wurtzite gallium mononitride in P63mc, Sn atom occupying a Ga lattice site, charge state +1
functional: r2SCAN
on-site force constant of Sn (softest direction): 24.4 eV/Å²
on-site force constant of Sn (intermediate direction): 26.3 eV/Å²
on-site force constant of Sn (stiffest direction): 26.3 eV/Å²

cubic aluminium arsenide, Sn atom occupying an As lattice site, charge state -1
functional: HSE06
on-site force constant of Sn (in any direction): 11.7 eV/Å²

monoclinic hafnium dioxide, Sn atom occupying a Hf lattice site, charge-neutral
functional: HSE06
on-site force constant of Sn (softest direction): 20.5 eV/Å²
on-site force constant of Sn (intermediate direction): 24.6 eV/Å²
on-site force constant of Sn (stiffest direction): 26.2 eV/Å²

3C-gallium monophosphide, Sn atom occupying a Ga lattice site, charge state +1
functional: PBEsol
on-site force constant of Sn (in any direction): 12.2 eV/Å²

AlSb in F-43m, Sn on Sb's site, charge -1
functional: PBEsol
on-site force constant of Sn (in any direction): 9.1 eV/Å²

β-trisilicon tetranitride, Sn atom occupying a Si lattice site, q = -2, Sn displaced from the lattice site on relaxation, similar to a vacancy–interstitial complex
functional: r2SCAN
on-site force constant of Sn (softest direction): 12.4 eV/Å²
on-site force constant of Sn (intermediate direction): 12.4 eV/Å²
on-site force constant of Sn (stiffest direction): 24.3 eV/Å²

zinc-blende InAs in F-43m, Sn on In's site, charge +1
functional: r2SCAN
remark: the host's gap nearly or wholly closes in this functional
on-site force constant of Sn (in any direction): 9.6 eV/Å²

bixbyite indium sesquioxide, Sn atom occupying an In lattice site, In(S6) site, q = +1
functional: r2SCAN
on-site force constant of Sn (softest direction): 17.7 eV/Å²
on-site force constant of Sn (intermediate direction): 27.2 eV/Å²
on-site force constant of Sn (stiffest direction): 27.2 eV/Å²

diamond-cubic germanium, substitutional Sn, charge-neutral
functional: r2SCAN
on-site force constant of Sn (in any direction): 11.7 eV/Å²

zinc-blende aluminum monophosphide, Sn atom occupying an Al lattice site, charge state +1
functional: r2SCAN
on-site force constant of Sn (in any direction): 12.7 eV/Å²

zinc-blende gallium monoarsenide, Sn atom occupying an As lattice site, charge state -1
functional: PBEsol
on-site force constant of Sn (in any direction): 11.6 eV/Å²

zinc-blende indium monophosphide in F-43m, Sn atom occupying a P lattice site, charge state -1
functional: HSE06
on-site force constant of Sn (in any direction): 11.6 eV/Å²